Relaxed structures from a DFT study of an Al vacancy near the interface of pseudomorphic Al0.25Ga0.75N on GaN(0001)

They can include metastable forms and reference structures, such as a clean host or a free molecule. Learned potentials proposed many of the starting structures, and made any amorphous part.

A periodic cell (Al19Ga140N160, charge +1, net moment 4 μB), relaxed in HSE06:
319
Lattice="12.7344 0 0 0 11.0283 0 0 0 25.7721" pbc="T T T"
N -0.001 1.841 0.716
N 3.182 1.839 0.678
N 6.366 1.83 0.727
N 9.55 1.839 0.678
N 1.587 4.595 0.717
N 4.766 4.601 0.728
N 7.965 4.601 0.727
N 11.145 4.595 0.717
N -0.001 7.353 0.669
N 3.18 7.357 0.716
N 6.366 7.354 0.677
N 9.552 7.356 0.716
N 1.592 10.11 0.715
N 4.771 10.107 0.717
N 7.961 10.107 0.717
N 11.14 10.11 0.715
Ga 1.592 0.921 1.349
Ga 11.14 0.921 1.349
Ga 1.583 6.438 1.347
Ga 11.149 6.438 1.347
Ga -0.001 9.185 1.345
Ga 4.763 0.917 1.355
Ga 7.969 0.917 1.355
Ga 3.174 3.669 1.355
Ga 6.366 3.677 1.355
Ga 9.557 3.669 1.355
Ga 12.733 3.676 1.362
Ga 4.776 6.445 1.355
Ga 7.955 6.445 1.355
Ga 3.178 9.192 1.361
Ga 6.366 9.188 1.351
Ga 9.553 9.192 1.361
N 1.592 0.921 3.299
N 4.771 0.92 3.302
N 7.961 0.92 3.302
N 11.14 0.921 3.299
N 3.181 3.674 3.302
N 6.366 3.677 3.301
N 9.551 3.675 3.302
N 12.733 3.677 3.307
N 1.589 6.435 3.298
N 4.776 6.437 3.302
N 7.956 6.437 3.302
N 11.143 6.435 3.298
N -0.001 9.189 3.297
N 3.182 9.191 3.307
N 6.366 9.19 3.3
N 9.55 9.191 3.307
Ga -0.001 1.838 3.941
Ga 3.181 1.838 3.946
Ga 6.366 1.838 3.94
Ga 9.551 1.838 3.946
Ga 1.59 4.597 3.942
Ga 4.774 4.596 3.94
Ga 7.958 4.596 3.94
Ga 11.142 4.598 3.942
Ga -0.001 7.354 3.943
Ga 3.181 7.353 3.942
Ga 6.366 7.354 3.946
Ga 9.552 7.353 3.942
Ga 1.589 10.11 3.94
Ga 4.774 10.11 3.943
Ga 7.958 10.11 3.943
Ga 11.143 10.11 3.94
N -0.001 1.839 5.893
N 3.182 1.839 5.895
N 6.366 1.839 5.891
N 9.55 1.839 5.895
N 1.591 4.596 5.893
N 4.774 4.596 5.891
N 7.958 4.596 5.891
N 11.141 4.596 5.893
N -0.001 7.353 5.893
N 3.182 7.353 5.893
N 6.366 7.353 5.895
N 9.55 7.353 5.893
N 1.59 10.11 5.892
N 4.775 10.11 5.894
N 7.958 10.11 5.894
N 11.142 10.11 5.892
Ga 1.59 0.919 6.53
Ga 4.775 0.92 6.53
Ga 7.957 0.92 6.53
Ga 11.142 0.919 6.531
Ga -0.001 3.677 6.531
Ga 3.183 3.678 6.53
Ga 6.366 3.677 6.53
Ga 9.549 3.678 6.53
Ga 1.591 6.434 6.531
Ga 4.774 6.434 6.53
Ga 7.958 6.434 6.53
Ga 11.141 6.434 6.531
Ga -0.001 9.191 6.53
Ga 3.182 9.191 6.531
Ga 6.366 9.191 6.532
Ga 9.55 9.191 6.531
N 1.591 0.92 8.483
N 4.775 0.92 8.483
N 7.957 0.92 8.483
N 11.141 0.92 8.483
N -0.001 3.677 8.485
N 3.183 3.677 8.483
N 6.366 3.677 8.485
N 9.549 3.677 8.483
N 1.591 6.434 8.483
N 4.774 6.434 8.483
N 7.958 6.434 8.483
N 11.141 6.434 8.483
N -0.001 9.191 8.482
N 3.182 9.191 8.485
N 6.366 9.191 8.484
N 9.55 9.191 8.485
Ga -0.001 1.838 9.118
Ga 3.183 1.839 9.116
Ga 6.366 1.838 9.119
Ga 9.55 1.839 9.116
Ga 1.592 4.597 9.118
Ga 4.773 4.596 9.119
Ga 7.959 4.596 9.119
Ga 11.14 4.597 9.119
Ga -0.001 7.353 9.116
Ga 3.183 7.352 9.119
Ga 6.366 7.353 9.116
Ga 9.55 7.352 9.119
Ga 1.589 10.111 9.118
Ga 4.775 10.111 9.118
Ga 7.957 10.111 9.118
Ga 11.143 10.111 9.118
N -0.001 1.836 11.074
N 3.183 1.839 11.07
N 6.366 1.837 11.076
N 9.55 1.839 11.07
N 1.593 4.597 11.075
N 4.772 4.597 11.076
N 7.96 4.597 11.076
N 11.139 4.597 11.075
N -0.001 7.353 11.069
N 3.183 7.35 11.075
N 6.366 7.353 11.07
N 9.55 7.35 11.075
N 1.588 10.111 11.074
N 4.776 10.112 11.075
N 7.956 10.112 11.075
N 11.144 10.111 11.074
Ga 1.592 0.92 11.708
Ga 4.772 0.921 11.709
Ga 7.96 0.921 11.709
Ga 11.14 0.92 11.708
Ga -0.001 3.676 11.696
Ga 3.182 3.675 11.709
Ga 6.366 3.677 11.699
Ga 9.55 3.675 11.709
Ga 1.588 6.435 11.708
Ga 4.776 6.435 11.709
Ga 7.956 6.435 11.709
Ga 11.144 6.435 11.708
Ga -0.001 9.189 11.709
Ga 3.182 9.191 11.697
Ga 6.366 9.189 11.707
Ga 9.55 9.191 11.697
N 12.733 3.676 13.646
N 3.181 9.191 13.646
N 9.55 9.191 13.646
N 1.619 0.937 13.669
N 4.745 0.937 13.672
N 7.987 0.937 13.672
N 11.112 0.936 13.669
N 3.182 3.643 13.672
N 9.549 3.643 13.672
N 6.366 3.677 13.651
N 1.559 6.452 13.67
N 4.803 6.451 13.672
N 7.929 6.451 13.672
N 11.172 6.452 13.67
N 6.366 9.157 13.668
N 12.733 9.156 13.671
Ga -0.001 1.84 14.281
Al 3.18 1.838 14.264
Ga 6.366 1.84 14.281
Al 9.552 1.838 14.264
Ga 1.587 4.596 14.279
Ga 4.775 4.596 14.281
Ga 7.957 4.595 14.281
Ga 11.145 4.596 14.279
Al -0.001 7.354 14.269
Ga 3.18 7.356 14.279
Al 6.366 7.355 14.264
Ga 9.552 7.356 14.279
Ga 1.591 10.109 14.281
Ga 4.772 10.107 14.278
Ga 7.96 10.107 14.279
Ga 11.141 10.109 14.281
N 3.178 1.837 16.16
N 9.554 1.837 16.16
N -0.001 1.874 16.241
N 6.366 1.873 16.248
N 1.558 4.58 16.238
N 4.804 4.579 16.248
N 7.928 4.579 16.248
N 11.174 4.58 16.238
N -0.001 7.353 16.167
N 3.179 7.389 16.239
N 6.366 7.358 16.161
N 9.553 7.389 16.239
N 1.619 10.093 16.242
N 4.743 10.089 16.239
N 7.989 10.09 16.239
N 11.113 10.093 16.242
Ga 1.595 0.922 16.838
Ga 4.759 0.919 16.826
Ga 7.973 0.919 16.826
Ga 11.137 0.922 16.838
Ga 3.174 3.665 16.826
Al 6.366 3.677 16.825
Ga 9.558 3.665 16.826
Al 12.733 3.676 16.833
Ga 1.582 6.438 16.838
Ga 4.78 6.448 16.826
Ga 7.952 6.448 16.826
Ga 11.15 6.438 16.838
Al 3.179 9.191 16.833
Ga 6.366 9.186 16.837
Al 9.552 9.191 16.833
Ga 12.733 9.182 16.839
N 6.366 3.677 18.75
N 12.733 3.675 18.729
N 3.179 9.192 18.73
N 9.552 9.192 18.73
N 1.621 0.938 18.801
N 4.732 0.936 18.787
N 8 0.936 18.787
N 11.111 0.937 18.801
N 3.175 3.633 18.787
N 9.556 3.633 18.787
N 1.558 6.45 18.802
N 4.808 6.464 18.788
N 7.924 6.464 18.788
N 11.173 6.451 18.802
N 6.366 9.159 18.803
N 12.733 9.151 18.802
Ga 6.366 1.834 19.34
Ga 4.77 4.599 19.34
Ga 7.962 4.599 19.34
Ga -0.001 1.846 19.398
Al 3.178 1.837 19.393
Al 9.554 1.837 19.393
Ga 1.58 4.591 19.395
Ga 11.151 4.591 19.396
Al -0.001 7.352 19.401
Ga 3.178 7.364 19.396
Al 6.366 7.358 19.393
Ga 9.553 7.364 19.396
Ga 1.594 10.106 19.399
Ga 4.762 10.104 19.395
Ga 7.969 10.104 19.395
Ga 11.138 10.106 19.399
N 6.366 1.564 21.271
N 3.174 1.835 21.295
N 9.558 1.835 21.294
N 4.538 4.734 21.27
N 8.193 4.733 21.27
N 6.366 7.361 21.295
N 12.733 7.353 21.295
N -0.001 1.878 21.363
N 1.541 4.579 21.36
N 11.191 4.579 21.36
N 3.165 7.404 21.36
N 9.567 7.404 21.36
N 1.616 10.094 21.363
N 4.729 10.072 21.362
N 8.003 10.072 21.362
N 11.116 10.094 21.363
Ga 1.583 0.917 21.971
Ga 4.705 0.886 21.995
Ga 8.028 0.886 21.995
Ga 11.149 0.917 21.971
Ga 3.12 3.636 21.995
Ga 9.612 3.636 21.995
Al 12.733 3.672 21.972
Ga 1.576 6.438 21.969
Ga 11.155 6.438 21.969
Ga 4.775 6.512 21.994
Ga 7.957 6.512 21.994
Al 3.163 9.193 21.972
Ga 6.366 9.196 21.971
Al 9.569 9.193 21.972
Ga 12.733 9.18 21.969
N 1.625 0.941 23.928
N 4.731 0.933 23.935
N 8.001 0.933 23.935
N 11.107 0.941 23.928
N 3.173 3.633 23.935
N 9.559 3.633 23.935
N 12.733 3.674 23.865
N 1.555 6.452 23.927
N 4.806 6.466 23.934
N 7.926 6.466 23.934
N 11.177 6.452 23.927
N 3.177 9.193 23.865
N 6.366 9.152 23.928
N 9.555 9.193 23.865
N 12.733 9.152 23.927
N 6.366 3.677 24.155
Ga -0.001 1.843 24.54
Ga 1.573 4.597 24.544
Ga 11.159 4.597 24.544
Al -0.001 7.355 24.544
Ga 3.168 7.367 24.543
Ga 9.564 7.367 24.543
Ga 1.59 10.109 24.539
Ga 4.763 10.094 24.544
Ga 7.969 10.094 24.544
Ga 11.142 10.109 24.539
Al 3.176 1.835 24.56
Ga 6.366 1.779 24.555
Al 9.557 1.835 24.56
Ga 4.722 4.627 24.555
Ga 8.01 4.627 24.554
Al 6.366 7.359 24.56

A periodic cell (Al19Ga140N160, net moment 3 μB), relaxed in HSE06:
319
Lattice="12.7344 0 0 0 11.0283 0 0 0 25.7721" pbc="T T T"
N -0.001 1.841 0.718
N 3.181 1.838 0.677
N 6.366 1.83 0.716
N 9.552 1.838 0.677
N 1.587 4.595 0.717
N 4.767 4.6 0.715
N 7.966 4.6 0.715
N 11.146 4.595 0.718
N -0.001 7.353 0.67
N 3.18 7.357 0.717
N 6.366 7.355 0.676
N 9.553 7.357 0.717
N 1.592 10.109 0.717
N 4.771 10.106 0.718
N 7.961 10.106 0.718
N 11.141 10.109 0.717
Ga 1.594 0.922 1.343
Ga 4.769 0.92 1.341
Ga 7.963 0.92 1.341
Ga 11.138 0.922 1.343
Ga 3.181 3.672 1.341
Ga 6.366 3.677 1.331
Ga 9.552 3.672 1.341
Ga 1.585 6.437 1.34
Ga 4.777 6.439 1.34
Ga 7.955 6.439 1.34
Ga 11.148 6.437 1.341
Ga -0.001 9.185 1.34
Ga 6.366 9.186 1.342
Ga -0.001 3.676 1.355
Ga 3.181 9.191 1.355
Ga 9.552 9.191 1.355
N 1.592 0.92 3.298
N 4.772 0.92 3.297
N 7.96 0.92 3.297
N 11.14 0.92 3.299
N -0.001 3.676 3.306
N 3.182 3.675 3.297
N 6.366 3.677 3.293
N 9.551 3.675 3.297
N 1.588 6.435 3.297
N 4.776 6.436 3.297
N 7.956 6.436 3.297
N 11.144 6.435 3.297
N -0.001 9.188 3.297
N 3.182 9.191 3.306
N 6.366 9.19 3.298
N 9.55 9.191 3.306
Ga -0.001 1.838 3.935
Ga 3.182 1.839 3.937
Ga 6.366 1.84 3.928
Ga 9.55 1.839 3.937
Ga 1.592 4.596 3.934
Ga 4.776 4.595 3.928
Ga 7.957 4.595 3.928
Ga 11.141 4.596 3.934
Ga -0.001 7.353 3.937
Ga 3.182 7.352 3.934
Ga 6.366 7.353 3.936
Ga 9.55 7.352 3.934
Ga 1.589 10.11 3.934
Ga 4.775 10.111 3.934
Ga 7.957 10.111 3.934
Ga 11.143 10.11 3.934
N -0.001 1.838 5.891
N 3.183 1.839 5.891
N 6.366 1.839 5.886
N 9.55 1.839 5.891
N 1.591 4.596 5.89
N 4.775 4.596 5.886
N 7.958 4.596 5.886
N 11.141 4.596 5.89
N -0.001 7.353 5.892
N 3.183 7.352 5.89
N 6.366 7.353 5.891
N 9.55 7.353 5.89
N 1.591 10.11 5.89
N 4.775 10.11 5.89
N 7.958 10.11 5.89
N 11.142 10.11 5.89
Ga 1.591 0.919 6.526
Ga 4.775 0.92 6.524
Ga 7.957 0.92 6.524
Ga 11.142 0.919 6.526
Ga -0.001 3.677 6.525
Ga 3.183 3.678 6.524
Ga 6.366 3.677 6.523
Ga 9.549 3.678 6.524
Ga 1.591 6.434 6.526
Ga 4.774 6.433 6.524
Ga 7.958 6.433 6.524
Ga 11.141 6.434 6.526
Ga -0.001 9.191 6.526
Ga 3.183 9.191 6.525
Ga 6.366 9.191 6.525
Ga 9.55 9.191 6.525
N 1.591 0.92 8.48
N 4.775 0.92 8.479
N 7.957 0.92 8.479
N 11.142 0.919 8.48
N -0.001 3.677 8.483
N 3.183 3.677 8.479
N 6.366 3.677 8.481
N 9.549 3.677 8.48
N 1.591 6.434 8.48
N 4.774 6.434 8.479
N 7.958 6.434 8.479
N 11.141 6.434 8.481
N -0.001 9.191 8.481
N 3.182 9.191 8.483
N 6.366 9.191 8.48
N 9.55 9.191 8.483
Ga -0.001 1.838 9.116
Ga 3.183 1.839 9.114
Ga 6.366 1.838 9.116
Ga 9.55 1.839 9.114
Ga 1.592 4.596 9.116
Ga 4.773 4.596 9.116
Ga 7.959 4.596 9.116
Ga 11.14 4.596 9.116
Ga -0.001 7.353 9.114
Ga 3.183 7.352 9.116
Ga 6.366 7.353 9.113
Ga 9.55 7.352 9.116
Ga 1.59 10.11 9.117
Ga 4.775 10.111 9.116
Ga 7.957 10.111 9.116
Ga 11.143 10.11 9.117
N -0.001 1.836 11.073
N 3.183 1.839 11.068
N 6.366 1.836 11.073
N 9.55 1.839 11.068
N 1.593 4.597 11.073
N 4.772 4.597 11.073
N 7.96 4.597 11.073
N 11.139 4.597 11.073
N -0.001 7.353 11.068
N 3.183 7.35 11.073
N 6.366 7.353 11.067
N 9.55 7.35 11.073
N 1.588 10.111 11.073
N 4.777 10.111 11.072
N 7.956 10.112 11.072
N 11.144 10.111 11.073
Ga 1.592 0.921 11.71
Ga 4.772 0.921 11.71
Ga 7.96 0.921 11.71
Ga 11.14 0.92 11.71
Ga -0.001 3.677 11.699
Ga 3.182 3.675 11.71
Ga 6.366 3.677 11.699
Ga 9.55 3.675 11.71
Ga 1.589 6.435 11.711
Ga 4.776 6.435 11.71
Ga 7.956 6.435 11.71
Ga 11.144 6.435 11.711
Ga -0.001 9.188 11.711
Ga 3.182 9.191 11.699
Ga 6.366 9.189 11.709
Ga 9.55 9.191 11.699
N 6.366 3.677 13.647
N 12.733 3.676 13.646
N 3.182 9.191 13.646
N 9.55 9.191 13.646
N 1.62 0.937 13.67
N 4.744 0.937 13.67
N 7.988 0.937 13.67
N 11.112 0.936 13.67
N 3.182 3.642 13.67
N 9.55 3.642 13.67
N 1.56 6.451 13.671
N 4.804 6.452 13.67
N 7.928 6.452 13.671
N 11.172 6.452 13.671
N -0.001 9.156 13.672
N 6.366 9.157 13.668
Ga -0.001 1.84 14.287
Al 3.182 1.838 14.27
Ga 6.366 1.84 14.286
Al 9.551 1.838 14.27
Ga 1.588 4.595 14.286
Ga 4.775 4.596 14.286
Ga 7.957 4.595 14.286
Ga 11.144 4.595 14.286
Al -0.001 7.353 14.275
Ga 3.181 7.355 14.287
Al 6.366 7.354 14.271
Ga 9.551 7.355 14.287
Ga 1.592 10.109 14.288
Ga 4.773 10.108 14.286
Ga 7.96 10.108 14.286
Ga 11.14 10.109 14.288
N 3.18 1.838 16.163
N 9.553 1.837 16.163
N -0.001 1.874 16.243
N 6.366 1.873 16.243
N 1.559 4.579 16.242
N 4.804 4.579 16.243
N 7.928 4.579 16.243
N 11.173 4.579 16.242
N -0.001 7.352 16.17
N 3.181 7.389 16.242
N 6.366 7.357 16.164
N 9.552 7.389 16.242
N 1.62 10.092 16.244
N 4.744 10.091 16.241
N 7.989 10.091 16.242
N 11.112 10.092 16.244
Ga 1.597 0.923 16.847
Ga 4.763 0.922 16.841
Ga 7.969 0.923 16.841
Ga 11.135 0.923 16.847
Al -0.001 3.676 16.843
Ga 3.179 3.666 16.841
Al 6.366 3.677 16.835
Ga 9.553 3.666 16.841
Ga 1.584 6.437 16.849
Ga 4.782 6.443 16.842
Ga 7.95 6.443 16.841
Ga 11.149 6.437 16.849
Ga -0.001 9.181 16.848
Al 3.182 9.191 16.843
Ga 6.366 9.185 16.848
Al 9.55 9.191 16.843
N -0.001 3.676 18.735
N 6.366 3.678 18.737
N 3.182 9.191 18.736
N 9.55 9.191 18.736
N 1.622 0.937 18.805
N 4.736 0.939 18.794
N 7.997 0.94 18.794
N 11.111 0.937 18.805
N 3.18 3.634 18.794
N 9.552 3.634 18.794
N 1.56 6.45 18.807
N 4.81 6.459 18.795
N 7.922 6.459 18.795
N 11.172 6.45 18.807
N -0.001 9.15 18.806
N 6.366 9.16 18.806
Ga -0.001 1.846 19.408
Al 3.181 1.838 19.405
Al 9.552 1.838 19.405
Ga 6.366 1.852 19.387
Ga 1.586 4.589 19.41
Ga 4.785 4.591 19.388
Ga 7.947 4.591 19.386
Ga 11.147 4.589 19.41
Al -0.001 7.35 19.41
Ga 3.185 7.36 19.41
Al 6.366 7.357 19.406
Ga 9.548 7.36 19.41
Ga 1.597 10.104 19.409
Ga 4.765 10.11 19.41
Ga 7.967 10.11 19.41
Ga 11.136 10.104 19.409
N 6.367 1.632 21.299
N 3.173 1.833 21.299
N 9.561 1.833 21.299
N 4.598 4.7 21.3
N 8.138 4.701 21.298
N -0.001 7.35 21.3
N 6.366 7.367 21.299
N -0.001 1.875 21.369
N 1.545 4.574 21.369
N 11.188 4.574 21.369
N 3.171 7.402 21.369
N 9.561 7.403 21.369
N 1.617 10.092 21.369
N 4.729 10.08 21.369
N 8.003 10.08 21.37
N 11.116 10.092 21.369
Ga 1.59 0.919 21.974
Ga 4.731 0.912 21.992
Ga 8.003 0.913 21.992
Ga 11.143 0.919 21.975
Ga 3.156 3.645 21.992
Ga 9.579 3.644 21.992
Al 0 3.672 21.977
Ga 1.584 6.434 21.971
Ga 11.149 6.434 21.971
Ga 4.787 6.478 21.991
Ga 7.946 6.48 21.991
Ga -0.001 9.178 21.973
Al 3.171 9.192 21.976
Ga 6.366 9.197 21.972
Al 9.562 9.193 21.977
N 1.623 0.939 23.933
N 4.73 0.932 23.937
N 8.003 0.933 23.938
N 11.109 0.939 23.933
N 3.172 3.632 23.937
N 9.561 3.632 23.938
N -0.001 3.674 23.871
N 1.556 6.452 23.93
N 4.806 6.467 23.937
N 7.926 6.467 23.937
N 11.177 6.452 23.931
N -0.001 9.15 23.931
N 3.177 9.192 23.87
N 6.366 9.154 23.932
N 9.555 9.192 23.871
N 6.366 3.677 24.063
Ga -0.001 1.843 24.537
Ga 6.366 1.818 24.52
Ga 1.58 4.594 24.538
Ga 4.756 4.607 24.519
Ga 7.976 4.607 24.52
Ga 11.152 4.594 24.538
Al -0.001 7.352 24.542
Ga 3.175 7.362 24.537
Ga 9.557 7.362 24.538
Ga 1.592 10.108 24.536
Ga 4.766 10.101 24.538
Ga 7.966 10.101 24.538
Ga 11.14 10.108 24.537
Al 3.179 1.837 24.553
Al 9.554 1.837 24.553
Al 6.366 7.357 24.552

A periodic cell (Al19Ga140N160, net moment 1 μB), relaxed in HSE06:
319
Lattice="12.7344 0 0 0 11.0283 0 0 0 25.7721" pbc="T T T"
N 3.18 1.839 0.675
N 6.365 1.829 0.725
N 9.549 1.839 0.679
N 12.731 1.842 0.717
N 1.584 4.596 0.714
N 4.766 4.601 0.719
N 7.965 4.602 0.725
N 11.143 4.596 0.718
N 3.178 7.358 0.714
N 6.365 7.355 0.674
N 9.55 7.357 0.716
N 12.731 7.354 0.669
N 1.589 10.111 0.716
N 4.769 10.108 0.716
N 7.96 10.107 0.717
N 11.138 10.11 0.716
Ga 1.592 0.923 1.341
Ga 4.761 0.919 1.346
Ga 7.965 0.918 1.348
Ga 11.138 0.922 1.344
Ga 3.176 3.672 1.34
Ga 6.361 3.679 1.342
Ga 9.554 3.671 1.348
Ga 1.584 6.437 1.337
Ga 4.774 6.442 1.34
Ga 7.952 6.445 1.346
Ga 11.147 6.438 1.341
Ga 6.363 9.187 1.342
Ga 12.732 9.185 1.339
Ga -0.001 3.678 1.354
Ga 3.177 9.191 1.352
Ga 9.551 9.192 1.355
N 1.59 0.921 3.297
N 4.77 0.921 3.299
N 7.959 0.92 3.301
N 11.139 0.921 3.299
N 3.18 3.675 3.297
N 6.365 3.677 3.297
N 9.549 3.675 3.301
N 12.732 3.677 3.305
N 1.587 6.436 3.295
N 4.774 6.437 3.297
N 7.955 6.437 3.299
N 11.142 6.436 3.297
N 3.18 9.192 3.304
N 6.364 9.19 3.297
N 9.549 9.191 3.306
N 12.732 9.189 3.296
Ga 3.18 1.84 3.938
Ga 6.364 1.84 3.932
Ga 9.55 1.839 3.941
Ga 12.732 1.839 3.935
Ga 1.59 4.598 3.934
Ga 4.772 4.597 3.93
Ga 7.956 4.597 3.932
Ga 11.141 4.598 3.936
Ga 3.18 7.353 3.933
Ga 6.364 7.354 3.938
Ga 9.549 7.353 3.936
Ga 12.732 7.354 3.937
Ga 1.588 10.111 3.934
Ga 4.773 10.11 3.935
Ga 7.956 10.11 3.937
Ga 11.142 10.11 3.935
N 3.181 1.839 5.891
N 6.365 1.839 5.888
N 9.549 1.839 5.893
N 12.732 1.839 5.89
N 1.59 4.597 5.889
N 4.773 4.596 5.886
N 7.957 4.596 5.888
N 11.14 4.597 5.89
N 3.181 7.353 5.888
N 6.365 7.354 5.891
N 9.549 7.353 5.89
N 12.732 7.353 5.89
N 1.589 10.111 5.889
N 4.774 10.11 5.89
N 7.957 10.11 5.891
N 11.141 10.111 5.89
Ga 1.589 0.92 6.526
Ga 4.774 0.92 6.525
Ga 7.956 0.92 6.526
Ga 11.141 0.92 6.527
Ga 3.182 3.678 6.525
Ga 6.365 3.678 6.525
Ga 9.548 3.678 6.526
Ga 12.733 3.677 6.526
Ga 1.59 6.434 6.525
Ga 4.772 6.434 6.525
Ga 7.957 6.434 6.526
Ga 11.14 6.434 6.527
Ga 3.181 9.191 6.526
Ga 6.365 9.192 6.527
Ga 9.549 9.191 6.527
Ga 12.732 9.192 6.526
N 1.59 0.92 8.48
N 4.774 0.92 8.479
N 7.957 0.92 8.48
N 11.141 0.92 8.481
N 3.182 3.678 8.479
N 6.365 3.677 8.481
N 9.549 3.678 8.48
N 12.732 3.677 8.482
N 1.59 6.434 8.479
N 4.773 6.434 8.479
N 7.957 6.434 8.48
N 11.14 6.434 8.48
N 3.181 9.191 8.482
N 6.365 9.191 8.48
N 9.549 9.191 8.483
N 12.732 9.191 8.48
Ga 3.182 1.839 9.114
Ga 6.365 1.838 9.117
Ga 9.549 1.839 9.115
Ga 12.733 1.838 9.117
Ga 1.591 4.597 9.117
Ga 4.772 4.597 9.117
Ga 7.958 4.597 9.117
Ga 11.14 4.597 9.117
Ga 3.182 7.352 9.117
Ga 6.365 7.353 9.114
Ga 9.549 7.352 9.118
Ga 12.733 7.353 9.115
Ga 1.589 10.111 9.117
Ga 4.774 10.111 9.117
Ga 7.956 10.111 9.117
Ga 11.142 10.111 9.118
N 3.182 1.839 11.067
N 6.365 1.836 11.072
N 9.549 1.839 11.068
N 12.733 1.836 11.072
N 1.593 4.598 11.072
N 4.772 4.597 11.072
N 7.96 4.597 11.073
N 11.139 4.597 11.073
N -0.001 7.353 11.067
N 3.182 7.35 11.072
N 6.366 7.353 11.067
N 9.549 7.35 11.073
N 1.588 10.111 11.072
N 4.776 10.112 11.072
N 7.955 10.112 11.072
N 11.144 10.111 11.073
Ga 1.592 0.921 11.71
Ga 4.771 0.921 11.711
Ga 7.959 0.921 11.711
Ga 11.14 0.921 11.71
Ga -0.001 3.677 11.699
Ga 3.182 3.675 11.71
Ga 6.365 3.677 11.699
Ga 9.549 3.675 11.711
Ga 1.588 6.435 11.711
Ga 4.775 6.435 11.71
Ga 7.955 6.435 11.711
Ga 11.144 6.435 11.711
Ga -0.001 9.188 11.712
Ga 3.182 9.191 11.699
Ga 6.365 9.189 11.709
Ga 9.55 9.191 11.699
N -0.001 3.676 13.646
N 6.366 3.677 13.646
N 3.181 9.19 13.646
N 9.55 9.191 13.646
N 1.62 0.936 13.669
N 4.744 0.937 13.67
N 7.987 0.937 13.67
N 11.112 0.936 13.669
N 3.182 3.642 13.668
N 9.55 3.643 13.671
N 1.56 6.451 13.67
N 4.803 6.451 13.668
N 7.928 6.451 13.671
N 11.172 6.452 13.67
N -0.001 9.156 13.671
N 6.365 9.156 13.668
Ga -0.001 1.841 14.287
Al 3.181 1.84 14.271
Ga 6.365 1.841 14.287
Al 9.551 1.838 14.269
Ga 1.59 4.595 14.288
Ga 4.774 4.596 14.287
Ga 7.955 4.595 14.287
Ga 11.145 4.595 14.286
Al 0 7.352 14.275
Ga 3.182 7.354 14.289
Al 6.364 7.353 14.271
Ga 9.551 7.355 14.286
Ga 1.592 10.109 14.288
Ga 4.771 10.107 14.285
Ga 7.959 10.107 14.285
Ga 11.141 10.109 14.288
N 3.179 1.839 16.162
N 9.553 1.837 16.162
N -0.001 1.874 16.243
N 6.365 1.873 16.244
N 1.562 4.578 16.241
N 4.804 4.579 16.239
N 7.928 4.579 16.245
N 11.175 4.579 16.241
N 0 7.352 16.17
N 3.182 7.387 16.242
N 6.364 7.355 16.163
N 9.553 7.389 16.241
N 1.621 10.092 16.243
N 4.742 10.089 16.24
N 7.988 10.09 16.24
N 11.112 10.092 16.244
Ga 1.599 0.924 16.847
Ga 4.759 0.921 16.836
Ga 7.969 0.921 16.836
Ga 11.137 0.923 16.846
Al 0.003 3.677 16.843
Al 6.361 3.68 16.839
Ga 9.555 3.666 16.836
Ga 7.949 6.446 16.836
Ga 11.15 6.438 16.847
Ga 0 9.181 16.848
Al 3.181 9.188 16.844
Ga 6.364 9.182 16.846
Al 9.551 9.191 16.841
Ga 3.184 3.669 16.852
Ga 1.586 6.436 16.852
Ga 4.781 6.437 16.852
N 0.001 3.676 18.734
N 6.364 3.678 18.739
N 3.18 9.19 18.735
N 9.551 9.192 18.734
N 1.621 0.936 18.804
N 4.732 0.937 18.79
N 7.998 0.937 18.791
N 11.11 0.937 18.804
N 3.183 3.634 18.796
N 9.555 3.634 18.791
N 1.56 6.45 18.806
N 4.811 6.457 18.797
N 7.923 6.463 18.791
N 11.173 6.451 18.806
N 6.365 9.159 18.805
N 12.733 9.151 18.805
Ga 0.001 1.848 19.406
Al 3.179 1.843 19.405
Al 9.552 1.838 19.399
Ga 6.362 1.852 19.355
Ga 1.593 4.588 19.416
Ga 7.945 4.593 19.356
Ga 11.152 4.589 19.404
Al 0.002 7.349 19.409
Ga 3.188 7.355 19.417
Al 6.36 7.355 19.405
Ga 9.549 7.361 19.404
Ga 1.598 10.105 19.409
Ga 4.761 10.107 19.405
Ga 7.965 10.106 19.404
Ga 11.137 10.104 19.406
Ga 4.779 4.594 19.471
N 6.367 1.575 21.276
N 3.168 1.84 21.298
N 9.558 1.833 21.298
N 8.186 4.727 21.275
N 6.36 7.365 21.299
N 12.732 7.353 21.3
N 12.729 1.877 21.367
N 1.538 4.574 21.37
N 4.707 4.637 21.351
N 11.187 4.576 21.366
N 3.168 7.409 21.371
N 9.563 7.403 21.366
N 1.615 10.099 21.37
N 4.726 10.08 21.367
N 7.999 10.074 21.368
N 11.114 10.093 21.368
Ga 1.591 0.93 21.971
Ga 4.704 0.904 21.988
Ga 8.02 0.892 21.994
Ga 11.149 0.917 21.972
Ga 9.602 3.636 21.995
Al 0.008 3.675 21.973
Ga 3.21 3.688 21.962
Ga 1.589 6.431 21.963
Ga 4.775 6.409 21.961
Ga 11.153 6.437 21.969
Ga 7.939 6.503 21.987
Ga 0.002 9.179 21.97
Al 3.167 9.187 21.972
Ga 6.354 9.186 21.969
Al 9.563 9.191 21.973
N 1.621 0.942 23.932
N 4.729 0.935 23.935
N 8.001 0.933 23.938
N 11.105 0.94 23.932
N 3.169 3.635 23.934
N 9.558 3.632 23.938
N 12.729 3.674 23.87
N 1.553 6.453 23.928
N 4.802 6.469 23.934
N 7.924 6.467 23.934
N 11.174 6.453 23.93
N 3.174 9.196 23.869
N 6.364 9.155 23.931
N 9.553 9.193 23.868
N 12.731 9.152 23.93
N 6.369 3.675 24.158
Al 3.174 1.846 24.547
Ga 6.362 1.783 24.544
Ga 12.733 1.844 24.536
Ga 1.58 4.594 24.529
Ga 4.726 4.625 24.522
Ga 8.004 4.627 24.544
Ga 11.158 4.597 24.539
Al 0 7.353 24.539
Ga 3.174 7.363 24.528
Al 6.356 7.356 24.546
Ga 9.558 7.365 24.536
Ga 1.59 10.111 24.533
Ga 4.761 10.098 24.536
Ga 7.964 10.094 24.538
Ga 11.14 10.109 24.535
Al 9.554 1.836 24.557
